| formula | space group | method | result |
|---|---|---|---|
| Mn2Pt | I4/mmm, no. 139 | r²SCAN | heat of formation -0.53 eV per atom |
| CoAl2CrO6 | R3, no. 146 | r²SCAN+U | magnetization M 0.00 Bohr magnetons per atom |